Relaxed structures from a DFT study of interstitial F at the 1/2⟨110⟩ edge dislocation in Pd (Fm-3m)

They can include metastable forms and reference structures, such as a clean host or a free molecule. Learned potentials proposed many of the starting structures, and made any amorphous part.

The defect in the dipole's cell (FPd744), relaxed in PBEsol with the first 502 atoms held:
745
Lattice="42.7653 0 0 0.0709 26.8455 2.3746 0 0 9.4982" pbc="T T T"
Pd 19.952 1.072 0.744
Pd 17.099 1.223 0.717
Pd 2.759 1.301 0.702
Pd 5.615 1.403 0.681
Pd 8.49 1.445 0.675
Pd 11.375 1.429 0.677
Pd 14.242 1.353 0.69
Pd 28.56 7.422 0.691
Pd 31.296 7.415 0.692
Pd 34.032 7.45 0.688
Pd 25.825 7.469 0.686
Pd 36.768 7.527 0.678
Pd 23.094 7.56 0.677
Pd 17.703 7.836 0.699
Pd 2.09 7.926 0.721
Pd 25.638 0.809 0.789
Pd 22.799 0.926 0.769
Pd 15.075 7.994 0.783
Pd 4.701 8.055 0.832
Pd 12.482 8.064 0.921
Pd 9.889 8.043 1.013
Pd 7.291 8.064 0.969
Pd 1.243 3.424 1.444
Pd 15.761 3.484 1.424
Pd 4.111 3.552 1.403
Pd 7.01 3.616 1.367
Pd 9.948 3.619 1.358
Pd 12.875 3.589 1.381
Pd 27.099 2.981 1.532
Pd 24.288 3.066 1.517
Pd 21.464 3.19 1.493
Pd 18.623 3.336 1.463
Pd 41.16 3.28 1.475
Pd 27.237 9.691 1.487
Pd 29.941 9.666 1.484
Pd 32.646 9.678 1.485
Pd 35.349 9.732 1.488
Pd 24.538 9.759 1.493
Pd 38.043 9.832 1.492
Pd 21.853 9.876 1.502
Pd 19.187 10.027 1.525
Pd 40.721 9.968 1.505
Pd 0.616 10.122 1.538
Pd 16.535 10.191 1.566
Pd 3.267 10.27 1.586
Pd 5.924 10.349 1.65
Pd 13.882 10.313 1.624
Pd 22.004 16.691 1.582
Pd 19.348 16.853 1.617
Pd 16.674 16.993 1.633
Pd 3.171 17.056 1.639
Pd 5.872 17.128 1.643
Pd 11.281 17.143 1.644
Pd 13.982 17.092 1.639
Pd 8.577 17.154 1.645
Pd 11.226 10.348 1.686
Pd 8.577 10.352 1.699
Pd 8.475 5.786 1.98
Pd 11.438 5.781 2
Pd 14.426 5.729 2.107
Pd 5.493 5.775 2.059
Pd 39.642 5.413 2.242
Pd 20.17 5.457 2.229
Pd 42.453 5.544 2.21
Pd 17.334 5.599 2.187
Pd 2.546 5.68 2.16
Pd 25.754 5.236 2.28
Pd 28.529 5.183 2.29
Pd 31.3 5.176 2.292
Pd 34.073 5.216 2.284
Pd 22.97 5.331 2.259
Pd 36.852 5.298 2.267
Pd 25.925 11.978 2.299
Pd 23.247 12.076 2.317
Pd 20.579 12.222 2.337
Pd 41.996 12.32 2.348
Pd 4.317 26.004 2.342
Pd 12.827 26.043 2.337
Pd 7.152 26.075 2.332
Pd 9.99 26.089 2.332
Pd 17.918 12.384 2.362
Pd 1.894 12.47 2.375
Pd 15.253 12.525 2.39
Pd 4.564 12.58 2.404
Pd 7.238 12.622 2.434
Pd 9.909 12.623 2.443
Pd 12.581 12.602 2.422
Pd 23.479 18.884 2.389
Pd 20.831 19.043 2.447
Pd 4.473 19.346 2.444
Pd 15.414 19.299 2.449
Pd 7.209 19.397 2.438
Pd 9.945 19.406 2.438
Pd 12.681 19.374 2.441
Pd 24.215 25.512 2.43
Pd 21.361 25.654 2.402
Pd 18.509 25.806 2.376
Pd 15.665 25.943 2.352
Pd 18.136 19.185 2.457
Pd 9.933 1.444 3.05
Pd 21.734 7.62 3.048
Pd 38.132 7.58 3.047
Pd 40.849 7.706 3.042
Pd 21.376 0.997 3.132
Pd 18.526 1.148 3.105
Pd 1.333 1.235 3.09
Pd 15.671 1.293 3.078
Pd 4.186 1.359 3.065
Pd 7.05 1.432 3.051
Pd 12.811 1.399 3.056
Pd 27.192 7.44 3.064
Pd 29.928 7.414 3.066
Pd 32.664 7.428 3.065
Pd 24.458 7.51 3.056
Pd 35.4 7.484 3.058
Pd 0.767 7.849 3.065
Pd 19.036 7.759 3.056
Pd 16.382 7.917 3.107
Pd 3.401 8 3.143
Pd 24.613 14.282 3.111
Pd 21.947 14.417 3.14
Pd 24.219 0.863 3.154
Pd 13.777 8.047 3.224
Pd 19.286 14.579 3.166
Pd 16.62 14.729 3.186
Pd 3.207 14.797 3.197
Pd 13.942 14.833 3.203
Pd 5.89 14.87 3.212
Pd 8.575 14.893 3.223
Pd 11.259 14.882 3.219
Pd 3.027 21.535 3.233
Pd 16.91 21.475 3.249
Pd 5.805 21.612 3.218
Pd 8.577 21.646 3.212
Pd 11.348 21.633 3.215
Pd 14.124 21.575 3.226
Pd 5.997 8.076 3.279
Pd 22.554 21.204 3.323
Pd 19.713 21.346 3.279
Pd 8.589 8.047 3.383
Pd 11.187 8.053 3.356
Pd 8.476 3.621 3.733
Pd 11.417 3.611 3.74
Pd 17.194 3.412 3.819
Pd 42.581 3.352 3.835
Pd 2.674 3.493 3.799
Pd 14.322 3.546 3.776
Pd 5.555 3.595 3.758
Pd 25.695 3.018 3.901
Pd 22.878 3.124 3.88
Pd 20.046 3.261 3.853
Pd 25.887 9.719 3.865
Pd 28.589 9.673 3.86
Pd 31.293 9.667 3.858
Pd 33.998 9.699 3.861
Pd 23.193 9.812 3.871
Pd 36.698 9.776 3.864
Pd 20.518 9.949 3.886
Pd 39.384 9.897 3.871
Pd 42.053 10.044 3.894
Pd 17.86 10.109 3.918
Pd 1.941 10.2 3.935
Pd 23.329 16.611 3.933
Pd 4.595 10.321 3.991
Pd 12.553 10.34 4.032
Pd 15.209 10.262 3.968
Pd 20.678 16.774 3.976
Pd 18.014 16.927 4.001
Pd 15.33 17.049 4.011
Pd 4.52 17.098 4.015
Pd 7.224 17.146 4.019
Pd 12.632 17.124 4.016
Pd 9.929 17.153 4.02
Pd 21.264 23.466 4.046
Pd 18.42 23.614 4.015
Pd 15.594 23.741 3.99
Pd 4.367 23.796 3.978
Pd 12.782 23.831 3.973
Pd 7.174 23.86 3.968
Pd 9.977 23.872 3.967
Pd 9.901 10.349 4.076
Pd 7.252 10.355 4.055
Pd 6.989 5.788 4.382
Pd 9.954 5.783 4.352
Pd 12.933 5.767 4.423
Pd 4.006 5.738 4.491
Pd 15.892 5.67 4.529
Pd 24.363 5.279 4.645
Pd 21.572 5.391 4.62
Pd 38.245 5.352 4.63
Pd 18.758 5.527 4.585
Pd 41.043 5.477 4.601
Pd 1.108 5.613 4.563
Pd 27.142 5.204 4.661
Pd 29.914 5.174 4.666
Pd 32.686 5.19 4.664
Pd 35.461 5.252 4.652
Pd 24.585 12.019 4.683
Pd 27.267 11.95 4.665
Pd 21.912 12.145 4.7
Pd 19.249 12.303 4.723
Pd 0.562 12.397 4.736
Pd 17.086 25.878 4.738
Pd 2.899 25.951 4.726
Pd 5.735 26.046 4.71
Pd 14.246 25.999 4.718
Pd 8.571 26.089 4.706
Pd 11.409 26.073 4.708
Pd 3.228 12.533 4.763
Pd 16.587 12.46 4.75
Pd 5.901 12.609 4.794
Pd 8.574 12.625 4.817
Pd 11.244 12.617 4.81
Pd 13.917 12.572 4.78
Pd 22.162 18.965 4.8
Pd 19.489 19.117 4.83
Pd 16.778 19.246 4.829
Pd 3.105 19.305 4.824
Pd 14.048 19.342 4.819
Pd 5.841 19.377 4.815
Pd 8.577 19.406 4.812
Pd 11.313 19.395 4.813
Pd 22.787 25.58 4.791
Pd 19.934 25.73 4.764
Pd 5.615 1.403 5.43
Pd 8.49 1.445 5.424
Pd 11.375 1.429 5.426
Pd 14.242 1.353 5.44
Pd 28.56 7.422 5.44
Pd 31.296 7.415 5.441
Pd 34.032 7.45 5.437
Pd 25.825 7.469 5.435
Pd 36.768 7.527 5.427
Pd 23.094 7.56 5.426
Pd 39.493 7.641 5.417
Pd 20.381 7.686 5.423
Pd 17.703 7.836 5.448
Pd 42.196 7.776 5.423
Pd 25.638 0.809 5.538
Pd 22.799 0.926 5.518
Pd 19.952 1.072 5.493
Pd 17.099 1.223 5.466
Pd 2.759 1.301 5.452
Pd 2.09 7.926 5.47
Pd 15.075 7.994 5.532
Pd 23.279 14.343 5.501
Pd 20.617 14.498 5.528
Pd 4.701 8.055 5.581
Pd 1.869 14.739 5.564
Pd 17.954 14.658 5.551
Pd 4.548 14.841 5.579
Pd 15.282 14.788 5.569
Pd 7.233 14.886 5.593
Pd 9.917 14.891 5.597
Pd 12.601 14.864 5.586
Pd 18.308 21.413 5.638
Pd 15.515 21.529 5.611
Pd 4.417 21.579 5.599
Pd 7.191 21.635 5.588
Pd 9.963 21.645 5.587
Pd 12.735 21.609 5.594
Pd 7.291 8.064 5.718
Pd 12.482 8.064 5.67
Pd 21.126 21.276 5.673
Pd 9.889 8.043 5.763
Pd 7.01 3.616 6.116
Pd 9.948 3.619 6.107
Pd 12.875 3.589 6.13
Pd 21.464 3.19 6.242
Pd 18.623 3.336 6.212
Pd 41.16 3.28 6.225
Pd 1.243 3.424 6.193
Pd 15.761 3.484 6.173
Pd 4.111 3.552 6.153
Pd 27.237 9.691 6.236
Pd 29.941 9.666 6.233
Pd 32.646 9.678 6.234
Pd 35.349 9.732 6.237
Pd 24.538 9.759 6.242
Pd 38.043 9.832 6.241
Pd 27.099 2.981 6.281
Pd 24.288 3.066 6.266
Pd 21.853 9.876 6.251
Pd 19.187 10.027 6.274
Pd 40.721 9.968 6.254
Pd 0.616 10.122 6.287
Pd 16.535 10.191 6.316
Pd 3.267 10.27 6.336
Pd 22.004 16.691 6.331
Pd 5.771 23.834 6.346
Pd 8.575 23.873 6.341
Pd 11.379 23.858 6.343
Pd 5.924 10.349 6.399
Pd 11.226 10.348 6.435
Pd 13.882 10.313 6.373
Pd 8.577 10.352 6.448
Pd 19.348 16.853 6.366
Pd 16.674 16.993 6.382
Pd 3.171 17.056 6.388
Pd 5.872 17.128 6.392
Pd 11.281 17.143 6.393
Pd 13.982 17.092 6.388
Pd 8.577 17.154 6.395
Pd 22.693 23.391 6.439
Pd 19.839 23.541 6.404
Pd 2.961 23.748 6.362
Pd 17.005 23.681 6.376
Pd 14.187 23.792 6.355
Pd 8.475 5.786 6.729
Pd 11.438 5.781 6.749
Pd 5.493 5.775 6.808
Pd 17.334 5.599 6.937
Pd 2.546 5.68 6.909
Pd 14.426 5.729 6.856
Pd 25.754 5.236 7.029
Pd 28.529 5.183 7.039
Pd 31.3 5.176 7.041
Pd 34.073 5.216 7.034
Pd 22.97 5.331 7.008
Pd 36.852 5.298 7.016
Pd 39.642 5.413 6.991
Pd 20.17 5.457 6.978
Pd 42.453 5.544 6.959
Pd 25.925 11.978 7.048
Pd 23.247 12.076 7.066
Pd 20.579 12.222 7.086
Pd 41.996 12.32 7.097
Pd 17.918 12.384 7.111
Pd 1.894 12.47 7.124
Pd 15.253 12.525 7.139
Pd 23.479 18.884 7.138
Pd 18.509 25.806 7.125
Pd 15.665 25.943 7.102
Pd 4.317 26.004 7.091
Pd 12.827 26.043 7.086
Pd 7.152 26.075 7.082
Pd 9.99 26.089 7.081
Pd 4.564 12.58 7.153
Pd 7.238 12.622 7.183
Pd 9.909 12.623 7.192
Pd 12.581 12.602 7.171
Pd 20.831 19.043 7.196
Pd 18.136 19.185 7.206
Pd 4.473 19.346 7.193
Pd 15.414 19.299 7.198
Pd 7.209 19.397 7.187
Pd 9.945 19.406 7.187
Pd 12.681 19.374 7.19
Pd 24.215 25.512 7.179
Pd 21.361 25.654 7.152
Pd 1.333 1.235 7.839
Pd 15.671 1.293 7.827
Pd 4.186 1.359 7.814
Pd 7.05 1.432 7.799
Pd 9.933 1.444 7.799
Pd 12.811 1.399 7.805
Pd 27.192 7.44 7.813
Pd 29.928 7.414 7.815
Pd 32.664 7.428 7.814
Pd 24.458 7.51 7.805
Pd 35.4 7.484 7.807
Pd 21.734 7.62 7.797
Pd 38.132 7.58 7.796
Pd 40.849 7.706 7.791
Pd 0.767 7.849 7.814
Pd 19.036 7.759 7.804
Pd 24.219 0.863 7.903
Pd 21.376 0.997 7.88
Pd 18.526 1.148 7.854
Pd 16.382 7.917 7.856
Pd 3.401 8 7.892
Pd 24.613 14.282 7.861
Pd 21.947 14.417 7.889
Pd 19.286 14.579 7.915
Pd 16.62 14.729 7.935
Pd 3.207 14.797 7.946
Pd 13.777 8.047 7.973
Pd 5.997 8.076 8.028
Pd 13.942 14.833 7.953
Pd 5.89 14.87 7.961
Pd 8.575 14.893 7.972
Pd 11.259 14.883 7.968
Pd 19.713 21.346 8.029
Pd 3.027 21.535 7.982
Pd 16.91 21.475 7.998
Pd 5.805 21.612 7.967
Pd 8.577 21.646 7.961
Pd 11.348 21.633 7.964
Pd 14.124 21.575 7.975
Pd 8.589 8.047 8.132
Pd 11.187 8.053 8.105
Pd 22.554 21.204 8.073
Pd 2.674 3.493 8.548
Pd 14.322 3.546 8.525
Pd 5.555 3.595 8.507
Pd 8.476 3.621 8.482
Pd 11.417 3.611 8.489
Pd 22.878 3.124 8.629
Pd 20.046 3.261 8.602
Pd 17.194 3.412 8.568
Pd 42.581 3.352 8.584
Pd 25.887 9.719 8.614
Pd 28.589 9.673 8.609
Pd 31.293 9.667 8.607
Pd 33.998 9.699 8.61
Pd 23.193 9.812 8.62
Pd 36.698 9.776 8.613
Pd 20.518 9.949 8.635
Pd 39.384 9.897 8.62
Pd 42.053 10.044 8.642
Pd 25.695 3.018 8.65
Pd 17.86 10.109 8.667
Pd 1.941 10.2 8.684
Pd 4.595 10.321 8.74
Pd 15.209 10.262 8.717
Pd 23.329 16.611 8.682
Pd 20.678 16.774 8.725
Pd 18.014 16.927 8.75
Pd 15.594 23.741 8.739
Pd 4.367 23.796 8.727
Pd 12.782 23.831 8.722
Pd 7.174 23.86 8.717
Pd 9.977 23.872 8.716
Pd 9.901 10.349 8.825
Pd 12.553 10.34 8.781
Pd 7.252 10.355 8.804
Pd 15.33 17.049 8.76
Pd 4.52 17.098 8.764
Pd 7.224 17.146 8.768
Pd 12.632 17.124 8.765
Pd 9.929 17.153 8.769
Pd 21.264 23.466 8.795
Pd 18.42 23.614 8.764
Pd 6.989 5.788 9.131
Pd 9.954 5.783 9.101
Pd 4.006 5.738 9.24
Pd 12.933 5.767 9.172
Pd 18.758 5.527 9.334
Pd 1.108 5.613 9.312
Pd 15.892 5.67 9.278
Pd 27.142 5.204 9.41
Pd 29.914 5.174 9.415
Pd 32.686 5.19 9.413
Pd 24.363 5.279 9.394
Pd 35.461 5.252 9.401
Pd 21.572 5.391 9.368
Pd 38.245 5.352 9.379
Pd 41.043 5.477 9.35
Pd 24.585 12.02 9.431
Pd 27.267 11.95 9.414
Pd 21.912 12.145 9.449
Pd 19.249 12.303 9.472
Pd 0.562 12.397 9.485
Pd 3.228 12.533 9.512
Pd 16.587 12.46 9.499
Pd 5.901 12.609 9.543
Pd 13.917 12.572 9.529
Pd 22.162 18.965 9.549
Pd 22.787 25.58 9.54
Pd 19.934 25.73 9.513
Pd 17.086 25.878 9.487
Pd 2.899 25.951 9.474
Pd 5.735 26.046 9.459
Pd 14.246 25.999 9.467
Pd 8.571 26.089 9.455
Pd 11.409 26.073 9.457
Pd 8.574 12.625 9.566
Pd 11.244 12.617 9.559
Pd 19.489 19.117 9.579
Pd 16.778 19.246 9.578
Pd 3.105 19.305 9.573
Pd 14.048 19.342 9.568
Pd 5.841 19.377 9.564
Pd 8.577 19.406 9.561
Pd 11.313 19.395 9.562
Pd 39.493 7.641 10.166
Pd 20.381 7.686 10.172
Pd 42.196 7.776 10.172
Pd 23.279 14.343 10.25
Pd 20.617 14.498 10.277
Pd 1.869 14.739 10.313
Pd 17.954 14.658 10.3
Pd 4.548 14.841 10.328
Pd 15.282 14.788 10.318
Pd 7.233 14.886 10.342
Pd 9.917 14.891 10.346
Pd 12.601 14.864 10.335
Pd 4.417 21.579 10.348
Pd 7.191 21.635 10.337
Pd 9.963 21.645 10.336
Pd 12.735 21.609 10.343
Pd 21.126 21.276 10.422
Pd 18.308 21.413 10.386
Pd 15.515 21.529 10.36
Pd 2.961 23.748 11.111
Pd 17.005 23.681 11.125
Pd 5.771 23.834 11.095
Pd 14.187 23.792 11.104
Pd 8.575 23.873 11.09
Pd 11.379 23.858 11.092
Pd 22.693 23.391 11.188
Pd 19.839 23.541 11.153
Pd 39.818 1.02 0.739
Pd 42.671 1.167 0.725
Pd 28.467 0.76 0.795
Pd 31.303 0.751 0.789
Pd 34.144 0.78 0.776
Pd 36.974 0.876 0.754
Pd 29.904 2.956 1.535
Pd 32.71 2.967 1.531
Pd 35.513 3.031 1.517
Pd 38.325 3.143 1.495
Pd 24.656 16.543 1.537
Pd 27.313 16.46 1.487
Pd 29.968 16.451 1.454
Pd 32.618 16.453 1.465
Pd 35.281 16.482 1.522
Pd 37.94 16.615 1.56
Pd 40.589 16.791 1.597
Pd 0.49 16.937 1.623
F 34.541 21.075 1.881
Pd 28.684 18.73 2.203
Pd 31.289 18.757 2.172
Pd 28.609 11.929 2.286
Pd 31.294 11.924 2.284
Pd 33.979 11.951 2.294
Pd 36.662 12.03 2.308
Pd 39.334 12.163 2.323
Pd 33.887 18.704 2.258
Pd 26.092 18.755 2.302
Pd 36.506 18.8 2.348
Pd 39.134 18.989 2.412
Pd 41.813 19.13 2.436
Pd 1.752 19.252 2.446
Pd 32.79 25.427 2.43
Pd 35.682 25.464 2.399
Pd 38.544 25.604 2.379
Pd 41.403 25.759 2.373
Pd 1.482 25.893 2.359
Pd 27.051 25.432 2.458
Pd 29.911 25.408 2.453
Pd 35.558 0.811 3.138
Pd 38.391 0.943 3.12
Pd 41.242 1.093 3.106
Pd 27.286 14.205 3.086
Pd 29.959 14.183 3.07
Pd 32.631 14.192 3.078
Pd 35.306 14.237 3.106
Pd 37.976 14.357 3.128
Pd 32.729 0.741 3.155
Pd 27.046 0.783 3.173
Pd 29.878 0.751 3.172
Pd 40.636 14.517 3.151
Pd 0.535 14.668 3.177
Pd 0.263 21.429 3.243
Pd 37.43 21.145 3.262
Pd 40.256 21.301 3.252
Pd 25.423 21.076 3.395
Pd 28.352 21.025 3.508
Pd 31.267 21.038 3.578
Pd 28.641 16.448 3.839
Pd 31.293 16.455 3.828
Pd 31.31 2.949 3.907
Pd 28.501 2.967 3.91
Pd 34.111 2.987 3.898
Pd 36.916 3.082 3.88
Pd 39.738 3.21 3.859
Pd 25.984 16.49 3.887
Pd 33.947 16.46 3.873
Pd 36.609 16.55 3.917
Pd 39.259 16.716 3.954
Pd 41.92 16.866 3.984
Pd 1.83 16.999 4.005
Pd 34.016 21.023 3.985
Pd 35.738 23.224 4.022
Pd 38.652 23.416 4.011
Pd 41.504 23.571 4.011
Pd 1.559 23.697 3.996
Pd 26.967 23.235 4.136
Pd 24.113 23.326 4.089
Pd 32.733 23.264 4.13
Pd 29.841 23.222 4.156
Pd 29.978 18.747 4.544
Pd 27.388 18.73 4.623
Pd 32.576 18.753 4.577
Pd 29.951 11.921 4.658
Pd 32.637 11.932 4.662
Pd 35.321 11.984 4.676
Pd 37.999 12.094 4.689
Pd 40.666 12.241 4.708
Pd 35.197 18.743 4.671
Pd 24.792 18.808 4.726
Pd 39.969 25.678 4.749
Pd 42.824 25.827 4.742
Pd 37.802 18.914 4.765
Pd 40.47 19.058 4.797
Pd 0.398 19.192 4.814
Pd 28.472 25.412 4.837
Pd 31.336 25.411 4.823
Pd 34.252 25.399 4.78
Pd 25.628 25.465 4.823
Pd 37.107 25.517 4.752
Pd 31.295 14.182 5.445
Pd 31.318 0.723 5.53
Pd 28.468 0.758 5.548
Pd 34.142 0.762 5.518
Pd 36.97 0.875 5.503
Pd 39.815 1.02 5.487
Pd 42.669 1.166 5.473
Pd 25.948 14.235 5.473
Pd 28.622 14.187 5.45
Pd 33.969 14.208 5.465
Pd 36.642 14.294 5.491
Pd 39.307 14.438 5.512
Pd 41.968 14.593 5.538
Pd 38.862 21.228 5.61
Pd 41.645 21.363 5.616
Pd 1.647 21.485 5.611
Pd 23.973 21.132 5.724
Pd 36.042 21.071 5.689
Pd 26.872 21.039 5.816
Pd 29.791 21.024 5.899
Pd 32.672 21.011 6.135
Pd 38.324 3.144 6.243
Pd 29.966 16.444 6.199
Pd 32.62 16.449 6.216
Pd 27.313 16.46 6.237
Pd 29.91 2.948 6.28
Pd 32.711 2.961 6.275
Pd 35.51 3.03 6.264
Pd 24.657 16.543 6.286
Pd 35.282 16.495 6.274
Pd 37.934 16.634 6.31
Pd 40.59 16.788 6.343
Pd 0.491 16.934 6.37
Pd 34.318 23.158 6.41
Pd 37.228 23.349 6.388
Pd 40.083 23.497 6.386
Pd 0.149 23.635 6.377
Pd 28.404 23.218 6.525
Pd 31.293 23.224 6.518
Pd 25.54 23.269 6.488
Pd 31.278 18.728 6.921
Pd 28.609 11.929 7.036
Pd 31.293 11.922 7.033
Pd 33.978 11.953 7.043
Pd 28.685 18.731 6.952
Pd 33.883 18.728 6.979
Pd 36.662 12.031 7.056
Pd 39.334 12.163 7.071
Pd 26.093 18.756 7.053
Pd 36.488 18.83 7.114
Pd 35.677 25.444 7.14
Pd 38.54 25.602 7.129
Pd 41.398 25.755 7.12
Pd 1.48 25.892 7.108
Pd 39.144 18.979 7.15
Pd 41.822 19.123 7.18
Pd 1.754 19.25 7.194
Pd 27.054 25.428 7.209
Pd 29.913 25.397 7.207
Pd 32.826 25.352 7.159
Pd 27.286 14.205 7.835
Pd 29.96 14.182 7.82
Pd 32.631 14.192 7.828
Pd 29.899 0.734 7.908
Pd 27.053 0.781 7.92
Pd 32.727 0.75 7.9
Pd 35.554 0.82 7.887
Pd 38.392 0.947 7.869
Pd 41.243 1.094 7.856
Pd 35.305 14.239 7.854
Pd 37.977 14.355 7.874
Pd 40.639 14.512 7.899
Pd 0.536 14.666 7.926
Pd 37.522 21.148 7.951
Pd 40.275 21.293 7.985
Pd 0.267 21.426 7.989
Pd 34.529 21.018 8.116
Pd 25.418 21.078 8.144
Pd 28.309 21.026 8.23
Pd 31.135 21.021 8.271
Pd 34.11 2.994 8.647
Pd 36.916 3.084 8.629
Pd 39.738 3.211 8.608
Pd 28.643 16.449 8.589
Pd 25.985 16.491 8.636
Pd 31.296 16.451 8.577
Pd 33.95 16.465 8.617
Pd 28.506 2.962 8.655
Pd 31.309 2.953 8.654
Pd 36.614 16.54 8.665
Pd 39.268 16.702 8.699
Pd 41.924 16.862 8.733
Pd 1.558 23.697 8.744
Pd 1.831 16.998 8.755
Pd 32.847 23.122 8.81
Pd 24.113 23.327 8.839
Pd 35.782 23.268 8.792
Pd 38.664 23.422 8.772
Pd 41.505 23.57 8.758
Pd 26.967 23.24 8.888
Pd 29.848 23.22 8.91
Pd 29.992 18.738 9.304
Pd 32.607 18.756 9.302
Pd 29.951 11.922 9.408
Pd 32.635 11.933 9.411
Pd 35.321 11.983 9.424
Pd 38 12.091 9.437
Pd 27.394 18.731 9.374
Pd 35.196 18.729 9.43
Pd 40.667 12.239 9.457
Pd 24.793 18.809 9.475
Pd 37.841 18.874 9.498
Pd 40.488 19.052 9.545
Pd 31.393 25.359 9.545
Pd 34.242 25.41 9.521
Pd 37.109 25.527 9.512
Pd 39.973 25.682 9.5
Pd 42.824 25.827 9.489
Pd 0.403 19.191 9.565
Pd 28.487 25.408 9.584
Pd 25.63 25.467 9.572
Pd 25.949 14.235 10.222
Pd 28.624 14.189 10.2
Pd 31.296 14.187 10.196
Pd 33.968 14.205 10.214
Pd 36.642 14.285 10.24
Pd 36.292 21.017 10.229
Pd 39.308 14.431 10.261
Pd 41.968 14.593 10.288
Pd 38.927 21.222 10.369
Pd 41.656 21.366 10.369
Pd 1.65 21.486 10.361
Pd 23.976 21.132 10.475
Pd 26.886 21.04 10.575
Pd 32.446 21.029 10.558
Pd 29.746 21.027 10.655
Pd 40.096 23.505 11.142
Pd 0.153 23.638 11.128
Pd 25.54 23.268 11.237
Pd 34.213 23.306 11.197
Pd 37.222 23.34 11.157
Pd 28.398 23.229 11.28
Pd 31.289 23.243 11.279
